First-principles data

Formula  Space group  System  Method  Remark  Energy of formation [eV]
Sc2InAl3N6  Amm2  neutral Sc vacancy (site 1 of 2), 24-atom host supercell, chemical potentials taken from the elemental phases  MACE-MPA-0 (machine-learned potential)  -  7.3
Ge2SnSiO8  P1  neutral O vacancy (site 2 of 8), 36-atom host supercell, chemical potentials taken from the elemental phases  PBEsol+D3(BJ)  doubtful: it includes the strain energy of another functional's geometry  2.9